HSE06 run on orthorhombic BaAg2Bi2 (Cmme) finished: average DOS within approximately ±0.4 eV of the Fermi level = 0.248 states/eV per atom
r2SCAN+D3(BJ)-ATM+SOC run on Cu2ZnSnS4 (I-4), Pt substituting for Cu (site 2 of 2), 1 in 8 finished: calculated occupied-unoccupied gap = 0.000 eV
LDA run on Ta2NiSi2 (C2/m), (100) surface, 8.3 Å film finished: average DOS within approximately ±0.2 eV of the Fermi level = 0.739 states/eV per atom
rVV10 run on 6R-tantalum diselenide, Pd replacing Ta (Pd_Ta) (site 2 of 2), 1 out of 8 finished: average DOS within approximately ±0.4 eV of the Fermi level = 0.394 states/eV per atom
PET-OMat-S (machine-learned potential) run on cubic NiCuAl2 (Fm-3m) finished: vL (polycrystal) = 6.075 km s⁻¹, transverse elastic wave velocity in the polycrystal = 3.106 km s⁻¹, elastic Debye temperature θD = 446.2 K
LDA run on MgHfAs2, slab model of the (11-20) surface, thickness: approx. 8 Å, indexing: ordered cell, substitution: Sb for outermost As finished: work function = 4.70 eV
PBEsol run on monoclinic WSb2S (110) surface (C2/m), 12.5 Å thick finished: work function = 4.49 eV
r2SCAN+rVV10 run on orthorhombic CrIr (100) surface (Cmmm), 11.4 Å thick finished: calculated band gap = 0.00 eV
HSE06 run on SrZnGa (P63/mmc), Ni substituting for Zn, 1 in 8 finished: average DOS within approximately ±0.4 eV of the Fermi level = 0.537 states/eV per atom
optB88-vdW run on monoclinic Sn4GeS4Se (Cm) finished: calculated occupied-unoccupied gap = 0.141 eV
WC run on MnP-type platinum silicide finished: average DOS within approximately ±0.2 eV of the Fermi level = 0.228 states/eV per atom
LDA run on cubic CaIrP (P2_13), Au replacing Ir (Au_Ir), 1 out of 8 finished: substitution energy = 0.79 eV
HSE06 run on hexagonal MgFe2 (10-10) surface (P6_3/mmc), 4.1 Å thick finished: average DOS within approximately ±0.2 eV of the Fermi level = 0.255 states/eV per atom, spin polarisation in the vicinity of the Fermi level = -3.84 %, maximum spin magnetic moment on a single atom = 3.179 Bohr magnetons
PBEsol run on hexagonal MnCo6P4 (P-6m2), neutral Co vacancy defect (Vac_Co) (11-fold site), 33-atom supercell finished: average DOS within approximately ±0.4 eV of the Fermi level = 0.579 states/eV per atom, spin polarisation in the vicinity of the Fermi level = -28.89 %, net magnetic moment of the simulation cell (spin only) = 12.62 Bohr magnetons, maximum spin magnetic moment on a single atom = 3.524 Bohr magnetons
HSE06 run on trigonal Hf4Bi2AsP (P-3m1), neutral P self-interstitial (P_i), 32-atom supercell finished: average DOS within approximately ±0.4 eV of the Fermi level = 0.281 states/eV per atom
PET-OMat-S (machine-learned potential) run on tetragonal Hf2TiGe2 (P4/mbm) finished: volume = 18.1 Å3/atom
PET-MAD-S 1.6 (machine-learned potential) run on orthorhombic Sc4Sb3S (Cmmm) finished: bulk elastic modulus = 69 GPa
r2SCAN run on rhombohedral Sc4RhPd2Au (R-3m), neutral Pd antisite on the Au site (Pd_Au), 32-atom supercell finished: average outward displacement of the defect's nearest neighbors = -0.026 Å, maximum host-atom displacement Δr_max = 0.030 Å
HSE06 run on trigonal SrY2S3 (11-20) surface (P-3m1), 5.9 Å thick finished: average DOS within approximately ±0.2 eV of the Fermi level = 0.417 states/eV per atom
r2SCAN+SOC run on triclinic Sr3Ag3Zn7Ga (P-1), middle dopant pair finished: average DOS within approximately ±0.4 eV of the Fermi level = 0.418 states/eV per atom
HSE06 run on monoclinic BaScAuS3 (010) surface (P2_1/m), 7.8 Å thick finished: E_surf = 0.35 J/m²
r2SCAN+SOC run on monoclinic Pt2Au3Ag2 (001) surface (C2/m), 17.0 Å thick finished: average DOS within approximately ±0.2 eV of the Fermi level = 0.411 states/eV per atom
r2SCAN run on TiAu2 (I4/mmm), Pt substituting for Au, 1 in 18 finished: average DOS within approximately ±0.4 eV of the Fermi level = 0.548 states/eV per atom, spin polarisation in the vicinity of the Fermi level = 24.29 %, net magnetic moment of the simulation cell (spin only) = 2.759 Bohr magnetons, maximum spin magnetic moment on a single atom = 0.569 Bohr magnetons
r2SCAN+rVV10 run on Pb2FeTaO6 (I4/m), (100) surface, 5.6 Å film (remark: not the ground state) finished: total magnetic moment per atom = 0.50 μB per atom
r2SCAN run on orthorhombic Al5As3Sb2 (Imm2) finished: formation energy = -0.46 eV per atom
r2SCAN run on Sc3Ir2Ga4 (C2/m) finished: average DOS within approximately ±0.2 eV of the Fermi level = 0.449 states/eV per atom
PBEsol run on tetragonal Ta4Mn (I4/m) (remark: without LO-TO splitting) finished: highest-frequency Γ mode without LO–TO splitting = 229 cm⁻¹
MACE-MPA-0 (machine-learned potential) run on rhombohedral AgCo4MnTe7Se (R3m) finished: formation energy = -0.18 eV per atom
sX-LDA run on triclinic Rb2As2SSe3 (P1) finished: calculated maximum bandgap in the neighbourhood of the Fermi energy = 1.925 eV, calculated occupied-unoccupied gap = 1.925 eV
PBEsol run on BaSi4O9 (P-6c2), B substituting for Si (6-fold site), 1 in 8 finished: net magnetic moment of the simulation cell (spin only) = 0.998 Bohr magnetons, maximum spin magnetic moment on a single atom = 0.448 Bohr magnetons
PBEsol run on orthorhombic Ba2Pt4Ga3Sb (C222), La replacing Ba (La_Ba), 1 out of 6 finished: substitution energy = -0.72 eV
PBEsol run on trigonal Ba3Bi2 (P-3m1) finished: formation energy = -0.95 eV per atom